Simulation summary

formula & space group & case & method & remark & result \\
\hline
extra Co atom in amorphous SiOₓ with x = 1.75 & - & midgap Fermi level & r2SCAN+rVV10 on r2SCAN geometries & not checked against measurements; the glass is a bond-switching model & equilibrium charge state 0.00 e \\
HO$_2$⁻-mediated cleavage of the Si-N bond of the silicon nitride cluster model Si(NH$_2$)(OH)$_2$-NH$_2$ in water, the O-O bond of HO$_2$⁻ staying intact & - & explicit solvation by 3 further H2O, 1 mol dm⁻³ etchant, by an associative mechanism & r2SCAN-D4/SMD//B3LYP-D4 & this method missed its lab check; the change with temperature is unreliable; ωB97M-V's Si-N barriers are far below those from measured etch rates & log10 k (Eyring, per bond, k in s⁻¹, 80 °C, 1 M etchant) 7.7 \\
wurtzite BeO & - & Be monovacancy, spin-polarized, total moment 3 μB at charge state +1 and 2 μB at charge state 0 & HISS & - & configuration coordinate displacement ΔQ for the +1/0 transition 1.03 amu^½ Å; ΔR$_{max}$ between charge states +1 and 0 0.16 Å \\
the gas-phase dissociative electron attachment e⁻ + SiCl3(NEtMe) → SiCl3 + NEtMe⁻ & - & - & CCSD(T)//ωB97X-D3(BJ) & not checked against measurements & thermochemical reaction threshold ΔE(0 K) 3.62 eV \\
(100) surface of silicon, initially bare with p(2×2) buckled dimers, after addition of 13.5 fluorine atoms per square nanometer & - & one impact of a neutral 50 eV Ar atom, incident 30° off normal, on a line 1.53 Å from F 1.0 Å above the top and 1.74 Å from F 0.9 Å above the top, slab at 0 K, depth measured down from the highest host atom, negative above it & r2SCAN molecular dynamics & one trajectory, not a mean & potential energy change at 0.8 fs -0.01 eV; potential energy change at 5 fs 0.08 eV; potential energy change at 9.2 fs 0.78 eV; potential energy change at 13.5 fs 3.14 eV; potential energy change at 17.9 fs 4.59 eV; potential energy change at 22.3 fs 4.86 eV \\
zinc-blende AlAs & F-43m & vacancy of As next to interstitial H, charge +2, atom: Al with 1 H at 1.66 Å and 3 As at 2.46 to 2.47 Å, 1.7 Å from the defect & PBEsol ΔSCF on r2SCAN geometries & such values missed their lab check, which had only other elements; one k-point can split like atoms by about 0.3 eV & Al 2p XPS chemical shift relative to the defect-free host 0.43 eV \\
Al(CH3CH(CH2)CH3)(acac) adsorbed on Al/Cu-terminated η2-CuAl(001) (axes b < c < a) & - & acac: acetylacetonate & rev-vdW-DF2 & - & longest intra-adsorbate Al-O bond length 1.88 Å; longest intra-adsorbate C-O bond length 1.50 Å \\
N dangling bond backed by two Si in which S replaces the N, near the interface of Si$_3$N$_4$ on Si(001) & - & 4.1 Å deep in a-Si$_3$N$_4$, measured from interface 2 & HSE06 hybrid DFT & one site in one model; not checked against measurements & passivation reaction energy (negative if exothermic) exchanging atoms with orthorhombic S8 and N2 molecules (Fermi level at mid-gap of Si) 0.35 eV \\
elementary step CH$_3$CH$_2$CH$_2$* → CH$_3$CH$_2$CH* + H* on the Al/Cu-terminated θ-CuAl$_2$(101) surface & - & - & RPBE//rev-vdW-DF2 & not checked against measurements & reaction energy at infinite separation of the adsorbed species 0.68 eV \\
bare Ir(111) substrate & - & ordered monolayer of the carboxylic acid C7H5F9O2 (R-COOH → RCOO* + ½ H2, R = 1H,1H,2H,2H-perfluorohexyl), packing density 2.24 molecules/nm², 1 per supercell & rev-vdW-DF2 & this kind of calculation missed its lab check & monolayer thickness (top atom of the uncoated surface to top atom of the molecules, excluding H) 8.4 Å \\
As-vacancy defect near the interface of pseudomorphically strained In$_{0.5}$Ga$_{0.5}$P on GaAs(001) & - & 7.7 Å into the GaAs from interface 1, site bonded to 4 Ga & HSE06 hybrid DFT & one site in one model; the defect moves or rebonds away from this site; this method missed its lab check & isotropic part of the 69Ga hyperfine tensor at the atom with the largest spin, charge state -2 -152.2 MHz \\
hydroxylated wurtzite ZnO(0001), with 5.6 bridging OH per nm² & - & ordered monolayer of the silanetriol C12H28O3Si (O-H* + R-Si(OH)3 → O-Si(OH)2R* + H2O, R = dodecyl), packing density 3.7 molecules/nm², 2 per supercell & r2SCAN+rVV10 on rev-vdW-DF2 geometries & this kind of calculation missed its lab check; the polar slab has an unscreened field; such changes were mostly too negative; the silanes aren't cross-linked; protons moved, so the layer isn't quite the equation's product; includes a rearrangement of the surface & WF shift vs. uncoated substrate (flat-band vacuum-level step) 1.85 eV \\